We ran LAK on r2SCAN geometries on an O vacancy holding one H (charge 0; as H on metal; the missing O was bonded to 3 Ga; nearest metals Ga at 1.7 Å, Ga at 1.8 Å, Ga at 2.4 Å, Ga at 3.4 Å and Ga at 3.7 Å) in amorphous GaZnO_x (Ga/Zn = 5/1) (remark: not checked against measurements; a learned potential made the glass; this form is never the stable one in HSE06) and found that its RMS field spread σ$_B$ of the whole In, Ga and H EPR hyperfine pattern about its center of gravity is 51.3 mT, its root-mean-square width of the entire electron spin resonance spectrum arising from indium, gallium and hydrogen hyperfine interactions (neglecting the nucleus that broadens it most) is 22.1 mT and its spin-density participation ratio normalised to a cell of about 170 atoms is 0.043.
We ran DFT (r2SCAN) on interstitial H (charge 0; as H on metal; nearest metals Zn at 1.7 Å, Zn at 2.0 Å, Zn at 2.5 Å, In at 2.6 Å and Zn at 3.0 Å) in amorphous 5:1:6 indium-gallium-zinc oxide (remark: not checked against measurements; a learned potential made the glass; the structure isn't a minimum in HSE06; this form is never the stable one in HSE06) and found that its RMS field spread σ$_B$ of the whole In, Ga and H EPR hyperfine pattern about its center of gravity is 14.1 mT, its root-mean-square width of the entire electron spin resonance spectrum arising from indium, gallium and hydrogen hyperfine interactions (neglecting the nucleus that broadens it most) is 8.7 mT and its spin-density participation ratio normalised to a cell of about 160 atoms is 0.057.
We ran DFT (r2SCAN) on an O vacancy (charge +1; the missing O was bonded to 3 In; nearest metals In at 2.1 Å, In at 2.3 Å, In at 2.4 Å, Ga at 3.6 Å and Zn at 3.7 Å) in low-density a-InGaZnO$_4$ (ρ = 5.53 g/cm³) (remark: not checked against measurements; a learned potential made the glass; this form is never the stable one in HSE06) and found that its RMS field spread σ$_B$ of the whole In, Ga and H EPR hyperfine pattern about its center of gravity is 514.1 mT, its root-mean-square width of the entire electron spin resonance spectrum arising from indium, gallium and hydrogen hyperfine interactions (neglecting the nucleus that broadens it most) is 31.7 mT and its spin-density participation ratio normalised to a cell of about 170 atoms is 0.043.
We ran HSE06 on r2SCAN geometries on interstitial H (charge 0; as H on metal; nearest metals Zn at 1.8 Å, Zn at 1.8 Å, Ga at 2.5 Å, Zn at 2.9 Å and Zn at 3.0 Å) in amorphous 1:1:2 indium-gallium-zinc oxide (remark: not checked against measurements; a learned potential made the glass; the structure isn't a minimum in HSE06; this form is never the stable one in HSE06) and found that its RMS field spread σ$_B$ of the whole In, Ga and H EPR hyperfine pattern about its center of gravity is 16.2 mT, its root-mean-square width of the entire electron spin resonance spectrum arising from indium, gallium and hydrogen hyperfine interactions (neglecting the nucleus that broadens it most) is 2.6 mT and its spin-density participation ratio normalised to a cell of about 160 atoms is 0.038.
When an O vacancy holding one H (charge 0; as H on metal; the missing O was bonded to 2 In and 1 Zn; nearest metals Zn at 1.8 Å, In at 2.1 Å, In at 2.4 Å, Zn at 2.9 Å and Ga at 3.6 Å) in amorphous 2:1:2 indium-gallium-zinc oxide is calculated with DFT (r2SCAN) (remark: not checked against measurements; a learned potential made the glass; this form is never the stable one in HSE06), the RMS field spread σ$_B$ of the whole In, Ga and H EPR hyperfine pattern about its center of gravity is 301.9 mT, the root-mean-square width of the entire electron spin resonance spectrum arising from indium, gallium and hydrogen hyperfine interactions (neglecting the nucleus that broadens it most) is 6.7 mT and the spin-density participation ratio normalised to a cell of about 160 atoms is 0.042.
When an O vacancy holding one H (charge 0; as H on metal; the missing O was bonded to 2 In, 1 Ga and 1 Zn; nearest metals In at 1.9 Å, Zn at 2.0 Å, Ga at 2.6 Å, In at 2.6 Å and Zn at 3.0 Å) in amorphous In-Ga-Zn oxide (In:Ga:Zn = 1:3:6) is calculated with DFT (r2SCAN) (remark: not checked against measurements; a learned potential made the glass; this form is never the stable one in HSE06), the RMS field spread σ$_B$ of the whole In, Ga and H EPR hyperfine pattern about its center of gravity is 104.7 mT, the root-mean-square width of the entire electron spin resonance spectrum arising from indium, gallium and hydrogen hyperfine interactions (neglecting the nucleus that broadens it most) is 15.9 mT and the spin-density participation ratio normalised to a cell of about 150 atoms is 0.037.
We ran DFT (r2SCAN) on interstitial H (charge 0; as H on metal; nearest metals Zn at 1.7 Å, In at 2.0 Å, Zn at 2.3 Å, In at 2.8 Å and In at 2.9 Å) in amorphous In-Zn oxide (In:Zn = 1:2) (remark: not checked against measurements; a learned potential made the glass; the structure isn't a minimum in HSE06; this form is never the stable one in HSE06) and found that its RMS field spread σ$_B$ of the whole In, Ga and H EPR hyperfine pattern about its center of gravity is 24.3 mT, its root-mean-square width of the entire electron spin resonance spectrum arising from indium, gallium and hydrogen hyperfine interactions (neglecting the nucleus that broadens it most) is 11.7 mT and its spin-density participation ratio normalised to a cell of about 160 atoms is 0.063.
We ran DFT (r2SCAN) on an O vacancy holding two H (charge +1; as H2; the missing O was bonded to 1 In and 2 Ga; nearest metals Ga at 1.9 Å, Ga at 2.2 Å, In at 2.4 Å, Ga at 3.3 Å and Ga at 3.6 Å) in amorphous InGaO_x (In/Ga = 1/5) (remark: not checked against measurements; a learned potential made the glass; this form is never the stable one in HSE06) and found that its RMS field spread σ$_B$ of the whole In, Ga and H EPR hyperfine pattern about its center of gravity is 61.8 mT, its root-mean-square width of the entire electron spin resonance spectrum arising from indium, gallium and hydrogen hyperfine interactions (neglecting the nucleus that broadens it most) is 31.7 mT and its spin-density participation ratio normalised to a cell of about 180 atoms is 0.045.